Simulation summary

Crystal & Space group & System & Functional & ħω_p (r2SCAN, incl. any SOC correction) [eV] \\
\hline
Hf2SnC MAX phase & P63/mmc & - & the bands' velocities (r2SCAN, with PBEsol's spin-orbit correction) & 5.07 \\
C2LuNb & R-3m, No. 166 & - & the bands' velocities (r2SCAN, with PBEsol's spin-orbit correction) & 3.04 \\
AsC2Th2 & C2/m, No. 12 & spin-orbit: if heavy & the bands' velocities (r2SCAN, with PBEsol's spin-orbit correction) & 3.66 \\
SnTl3Zr12 & Im-3m, No. 229 & spin-orbit: if heavy & the bands' velocities (r2SCAN, with PBEsol's spin-orbit correction) & 3.45 \\